formula & space group & theory & signed spin polarisation of the current (majority +, minority −) [%] & root-mean-square band velocity at E$_{F}$ [10⁵ m/s] & smallest principal value of the plasma frequency tensor [eV] & resistivity–mean free path product [10⁻¹⁶ Ω m²] & (ρλ)_min (best transport axis) [10⁻¹⁶ Ω m²] & resistivity–mean free path product along the least favorable axis [10⁻¹⁶ Ω m²] \\
\hline
GaZr4Se8 & R-3m & r2SCAN+rVV10 & 0.00 & 3.55 & 0.84 & 41.5 & 29.6 & 213.7 \\